Simulation summary

When Nb4AlC2 (P63/mmc) is calculated with r2SCAN meta-GGA, the density is 6.94 g/cm³, the energy above competing phases is 59 meV/atom, the cohesive energy is 6.90 eV/atom and the states at Fermi level is 0.57 per eV per atom.

We ran r2SCAN+U on Sr2La2CoW2O12 (R-3m) and found that its density is 7.37 g/cm³ and its energy above competing phases is 37 meV/atom.

As measured, MgGeP2 (sphalerite, F-43m) has a density of 2.92 g/cm³ (298 K, X-ray). When MgGeP2 (I-42d) is calculated with r2SCAN meta-GGA, the density is 2.99 g/cm³, the energy above competing phases is 4 meV/atom and the cohesive energy is 3.49 eV/atom.

We ran r2SCAN meta-GGA on Na3BeH5 (I4/mcm) and found that its density is 1.40 g/cm³, its energy above competing phases is 6 meV/atom and its cohesive energy is 2.38 eV/atom.

When YIr3B2 (P6/mmm) is calculated with r2SCAN meta-GGA, the density is 14.23 g/cm³, the energy above competing phases is 13 meV/atom, the cohesive energy is 7.07 eV/atom and the states at Fermi level is 0.30 per eV per atom.

We ran r2SCAN meta-GGA on Ba2InOsO6 (Fm-3m) and found that its density is 8.03 g/cm³, its energy above competing phases is -49 meV/atom and its cohesive energy is 5.39 eV/atom.

We ran r2SCAN meta-GGA on LiCuO (I4/mmm) and found that its density is 4.25 g/cm³, its energy above competing phases is -8 meV/atom and its cohesive energy is 4.06 eV/atom.

In the lab, MnFe2O4 (Fd-3m) shows a density of 4.87 g/cm³ (spinel, X-ray density). We ran r2SCAN+U on spinel MnFe2O4 and found that its density is 4.93 g/cm³.

When SrPd2As2 (I4/mmm) is calculated with r2SCAN+rVV10, the density is 7.63 g/cm³, the energy above competing phases is -4 meV/atom, the cohesive energy is 4.24 eV/atom and the states at Fermi level is 0.36 per eV per atom.

We ran r2SCAN meta-GGA on MoRu3 (P-6m2) and found that its density is 11.82 g/cm³, its energy above competing phases is 108 meV/atom, its cohesive energy is 6.07 eV/atom and its states at Fermi level is 0.97 per eV per atom.

When CoTeO3 (Pbca) is calculated with r2SCAN meta-GGA, the density is 5.48 g/cm³, the energy above competing phases is 55 meV/atom and the cohesive energy is 4.20 eV/atom.

When Na2CoO3 (Cmc21) is calculated with r2SCAN meta-GGA, the density is 3.04 g/cm³, the energy above competing phases is 19 meV/atom and the cohesive energy is 4.01 eV/atom.

We ran r2SCAN meta-GGA on TlLa3O6 (Ibca) (spin polarization neglected) and found that its density is 6.73 g/cm³ and its cohesive energy is 5.99 eV/atom.

We ran DFT (PBEsol) on Th2NbB6C3 (P6/mmm) and found that its density is 8.45 g/cm³, its energy above competing phases is -16 meV/atom and its states at Fermi level is 0.27 per eV per atom.

When Pb2TiO(SeO3)2ClF (P21) is measured, the density is 5.867 g/cm³ (monoclinic, calculated from X-ray cell). When Pb2TiO(SeO3)2ClF (P21) is calculated with r2SCAN+rVV10, the density is 5.95 g/cm³, the energy above competing phases is -9 meV/atom and the cohesive energy is 4.54 eV/atom.

We ran r2SCAN meta-GGA on Fe6GeB2 (C2/m) and found that its density is 7.71 g/cm³, its energy above competing phases is 46 meV/atom, its cohesive energy is 5.05 eV/atom and its states at Fermi level is 0.47 per eV per atom.